Computed values

formula; space group; system; functional; surface energy γ [J m⁻²]
ordered Cs₀.₅Na₁.₅S₅; P2₁/c; (101) surface plane; r2SCAN meta-GGA; 0.20
Ba₁₀Ni₅O₁₇; Immm; (001) surface plane; r2SCAN meta-GGA; 0.41